First-principles data

Q: What does DFT (r2SCAN) give for TiTa2W3 (P4/mmm)?
A: The shear modulus is 64.0 GPa, the elastic modulus is 176 GPa, the Poisson's ratio (μ) is 0.38, the ρ_calc is 16.1 g/cm3, the bulk modulus under hydrostatic loading is 235 GPa and the universal anisotropy index (5G_V/GR + KV/KR − 6) is 0.06.

Q: What does r2SCAN+rVV10 give for BaPdScTe3 (P21/m)?
A: The distance between the nearest palladium and tellurium atoms is 2.65 Å, the distance between the nearest scandium and tellurium atoms is 2.89 Å and the distance between the nearest barium and tellurium atoms is 3.45 Å.

Task: estimate the DFT (r2SCAN) result for Ca2Zn3Ga4Si (P-4m2).
Answer: average QTAIM atomic volume of Ca 14.3 Å³, average QTAIM atomic volume of Zn 18.2 Å³, average QTAIM atomic volume of Ga 20.3 Å³ and average QTAIM atomic volume of Si 21.5 Å³

Q: What does r2SCAN+rVV10 give for Na2TlCu2Cl6 (P-1)?
A: The distance between the nearest copper and chlorine atoms is 2.21 Å, the distance between the nearest sodium and chlorine atoms is 2.73 Å and the distance between the nearest thallium and chlorine atoms is 3.09 Å.

Q: What does DFT (r2SCAN) give for the 119Sn Mössbauer spectrum of Cu2CoSnSe4 (I-4)?
A: The isomer shift (IS) at the Sn site relative to CaSnO3 or SnO2 is 1.98 mm/s, the quadrupole splitting (QS) at the Sn site is 0.05 mm/s, the principal EFG component Vzz at the Sn site is -0.60 ×10²¹ V/m² and the EFG asymmetry parameter η at the Sn site is 0.10.

Q: What does r2SCAN+rVV10 give for Tl2BeSiTe4 (I-42m)?
A: The average QTAIM atomic volume of Tl is 27.9 Å³, the average QTAIM atomic volume of Be is 3.3 Å³, the average QTAIM atomic volume of Si is 15.9 Å³ and the average QTAIM atomic volume of Te is 39.7 Å³.

Task: estimate the r2SCAN+SOC result for C10H8CdN6S2 (Cmce).
Answer: spin-splitting energy ΔE (VB) 0.00 meV, valence-band linear Rashba/Dresselhaus spin-splitting coefficient 0.00 eV Å, conduction-band spin splitting Δc 0.00 meV and coefficient α of the linear-in-k spin splitting in the conduction band 0.00 eV Å

Task: estimate the DFT (r2SCAN) result for MnCo5Ga4 (P4/mmm).
Answer: average QTAIM atomic volume of Mn 10.6 Å³, average QTAIM atomic volume of Co 12.1 Å³ and average QTAIM atomic volume of Ga 11.5 Å³

Task: estimate the DFT (r2SCAN) result for Pd14PtBi (Amm2).
Answer: average net Bader charge per Pd atom -0.03 e, average net Bader charge per Pt atom -0.37 e and average net Bader charge per Bi atom 0.84 e

Q: What does DFT (r2SCAN) give for BaMnAsF (P4/nmm)?
A: The rate of change of the band gap with pressure is -22.2 meV/GPa, the calculated ∂Eg/∂(ln V) is 1.18 eV, the calculated direct band gap deformation potential ∂Eg,dir/∂ln V is 1.09 eV, the logarithmic volume derivative of the magnetic moment is 0.27 and the bulk modulus under hydrostatic loading is 53.3 GPa.

Task: estimate the DFT (r2SCAN) result for Ti3WGa2 (P4/mmm).
Answer: ε″ (interband, 0.5 eV) 24, ε″ (interband, 0.75 eV) 37, ε″ (interband, 1 eV) 31, ε″ (interband, 1.25 eV) 28, ε″ (interband, 1.5 eV) 31 and ε″ (interband, 2 eV) 27

Q: What does DFT (r2SCAN) give for Li4InTcO6 (C2)?
A: The m*_DOS (electrons) is 5.4 m₀, the effective density of states in the conduction band at 300 K is 3.1e+20 cm^-3, the energy separation to the next conduction band of the same spin is 3.50 eV, the spin splitting between the conduction band edges is 0.88 eV, the mh* is 4.1 m₀ and the density-of-states mass md* for holes is 5.6 m₀.

Task: estimate the hybrid DFT (HSE06) result for SrInP (P3m1).
Answer: calculated minimum vertical gap between the valence and conduction bands 0.95 eV and calculated band gap with SOC 0.85 eV

Task: estimate the DFT (r2SCAN) result for Pd2ZnAl2 (P4/mbm).
Answer: mean imaginary part of the interband dielectric function from 800 to 2500 nm 26

Task: estimate the DFT (r2SCAN) result for Sc2(TeO3)3 (P63/m).
Answer: average QTAIM atomic volume of Sc 8.6 Å³, average QTAIM atomic volume of Te 22.4 Å³ and average QTAIM atomic volume of O 16.7 Å³

Q: What does r2SCAN shifted to the HSE06 gap+SOC give for Tl2CaP4O12 (I-4)?
A: The direct absorption edge (α = 1 μm⁻¹) is 5.44 eV, the calculated absorption onset relative to the band gap is 0.30 eV, the direct absorption edge (α = 10 μm⁻¹) is 5.45 eV, the α_dir(589 nm) is 0.00 per μm and the ideal solar cell efficiency η (thickness L = 0.5 μm, direct absorption) is 0.0 %.